DFT results

a free-standing (110) film of 3 cation layers cut from monoclinic (P21/c) Hf0.5Zr0.5O2, Hf and Zr in alternate planes, bare by PBEsol on r2SCAN+rVV10 geometries (remark: not checked against measurements) -> energy of the parent bulk crystal relative to the bulk monoclinic (P21/c) phase 0.1 meV per cation